DFT results

Formula & Space group & Theory & Strain at the best match to SrTiO3(001) that keeps its symmetry [%] & Smallest cell that fits SrTiO3(001) within 2% [Å²] & Strain at the best simple match to SrTiO3(001) that keeps its symmetry [%] & Strain at the best simple match to SrTiO3(001) [%] \\
\hline
cubic perovskite BaNbO$_{3}$ & Pm$\bar{3}$m & r²SCAN & 4.7 & 137 & 4.72 & 4.7 \\